Computed values

Within r2SCAN+rVV10, an I atom (bonded to Si, and to Al of the surface) of intact adsorbed SiH2I2 on clean α-Al2O3(0001) (θ = 0.73 nm⁻²) (remark: at best metastable, as a reacted form is lower) is found to have an internuclear distance of the iodine-silicon bond of 2.62 angstrom, a length of the I-Al bond to the substrate of 2.90 angstrom and a height above the topmost non-hydrogen atom of the adsorbate-free surface of 2.8 angstrom.